Computed values

Q: What does r2SCAN+rVV10 give for a slab model of the orthorhombic Pca21 HfO₂ (101) surface (free-standing, 8 cation layers) (1×2 slab, polar c axis, OH⁻ and H⁺ adsorbed on the positive and negative faces respectively, 1 of each per 73 Å² cell) (remark: not checked against measurements; sensitive to the arrangement of H; the k-mesh can miss a band edge)?
A: The ionization potential E_vac − E_VBM at the positively polarized surface is 5.30 eV, the E_vac − E_VBM at the negative polar surface is 6.23 eV, the EA of the positively polarized surface is 2.19 eV, the electron affinity χ of the negatively poled surface is 3.12 eV and the calculated VBM–CBM gap (counting any surface states) is 3.11 eV.

Q: What does r2SCAN+rVV10 give for a free-standing (111) slab of monoclinic (P21/c) Hf₀.₅Zr₀.₅O₂ with 8 cation layers (bare, with alternating planes of hafnium and zirconium) (remark: the same calculation in HSE06 missed its lab check; the k-mesh can miss a band edge)?
A: The bulk-referenced ionization potential (average of the two surfaces) is 7.31 eV.

Q: What does HSE06 on r2SCAN+rVV10 geometries give for a free-standing (-101) film of 5 cation layers cut from monoclinic (P21/c) ZrO2 (bare) (remark: not checked against measurements; the k-mesh can miss a band edge)?
A: The ionization energy averaged over both surfaces is 7.36 eV, the Eea averaged over the two sides is 2.03 eV and the calculated VBM–CBM gap (counting any surface states) is 5.33 eV.